Simulation summary

cadmium in I4/mmm, (100) face, t_film = 13.4 Å
functional: r2SCAN meta-GGA
D(E) averaged from about 0.2 eV below to about 0.2 eV above EF: 0.326 states/eV per atom

LiPd in P-6m2, (11-20) face, t_film = 6.9 Å
functional: DFT (PBEsol)
remark: doubtful
D(E) averaged from about 0.2 eV below to about 0.2 eV above EF: 0.416 states/eV per atom

BaAg2As2 in I4/mmm, (100) face, t_film = 4.5 Å
functional: DFT (PBEsol)
remark: doubtful
D(E) averaged from about 0.2 eV below to about 0.2 eV above EF: 0.255 states/eV per atom

NiCuAl2 in P4/mmm
functional: DFT (PBE)
D(E) averaged from about 0.2 eV below to about 0.2 eV above EF: 0.239 states/eV per atom
mean Fermi speed: 8.937 10⁵ m/s
Hill-averaged shear modulus GH: 61.61 GPa
VRH-averaged elastic modulus E: 160.7 GPa
c11: 175.9 GPa
c12: 117.8 GPa